Simulation summary

- the reaction RuCp2* + O* → Ru(Cp)* + cyclo[CH(O)CHCHCHCH]* on Ru(0001) precovered with 5.0 O per nm², 1.59 nm² cell: r²SCAN+rVV10//rev-vdW-DF2 (remark: the same calculation in rev-vdW-DF2 missed its lab check on clean surfaces' barriers; a lower path, on which other bonds change too, may exist; the barrier may be too low, as DFT didn't follow the whole path; the clean surface's value is doubtful; only an estimate, as no saddle converged; the clean surface's cell may differ in width) transition-state energy relative to that on the clean surface, both referenced to the gas phase 1.40 eV
- CO2* → CO* + O* on Mo(110) precovered with 5.3 C/nm², supercell area of 1.12 nm²: r²SCAN+rVV10//rev-vdW-DF2 (remark: the same calculation in rev-vdW-DF2 missed its lab check on clean surfaces' barriers; the layer has a lower arrangement that the search missed; the surface itself rearranges) transition-state energy relative to that on the clean surface, both referenced to the gas phase -0.28 eV
- bond scission in MoO2Cl2* giving MoOCl2* + O* on Si-terminated tetragonal MoSi2(112) after adsorption of an additional 16.9 Si atoms nm⁻², supercell area of 1.24 nm²: optB88-vdW//rev-vdW-DF2 (remark: the same calculation in rev-vdW-DF2 missed its lab check on clean surfaces' barriers; the layer has a lower arrangement that the search missed; the saddle has no imaginary mode on a rigid slab; the surface itself rearranges; counts from the reactant's rearranged layer; the top may be too high, as its layer is in a higher form than the reactant's; the clean surface was searched harder than the layer; the saddle is mainly another motion than the bond's breaking; further bonds break past the saddle) transition-state energy relative to that on the clean surface, both referenced to the gas phase 0.32 eV
- dissociation of adsorbed Rh(CH2CHCH2)3 into adsorbed Rh(CH2CHCH2)2(CH2CHCH) and H on H-precovered Rh(111) (5.1 H atoms per nm²), supercell area of 1.57 nm²: RPBE//rev-vdW-DF2 transition-state energy relative to that on the clean surface, both referenced to the gas phase 0.05 eV
- elementary step Co(CO)3(NO)* → Co(CO)3* + NO* over the Si termination of CoSi2(111) covered by an additional 16.1 Si atoms per nm², supercell area of 1.12 nm²: RPBE//rev-vdW-DF2 (remark: the clean surface's value is doubtful; it binds differently on the clean surface) transition-state energy relative to that on the clean surface, both referenced to the gas phase 0.46 eV
- dissociation of adsorbed HCl into adsorbed Cl and H on Ir(111) with 5.8 preadsorbed CO per nm², supercell area of 1.03 nm²: r²SCAN+rVV10//rev-vdW-DF2 (remark: the same calculation in rev-vdW-DF2 missed its lab check on clean surfaces' barriers; it binds differently on the clean surface) transition-state energy relative to that on the clean surface, both referenced to the gas phase 0.05 eV